slab model of the orthorhombic Pca21 HfO2 (001) surface (free-standing, 6 cation layers), polar axis [001], (1×2) slab, 2 OH⁻/H⁺ adsorbed on the positive/negative faces and 1 Hf-site Zr per 52 Å² cell, dopants in the first cation layer of the positively polarized face by PBEsol on r2SCAN+rVV10 geometries (remark: not checked against measurements) -> solution energy (taking up monoclinic ZrO2 and giving off monoclinic HfO2) -0.094 eV per Zr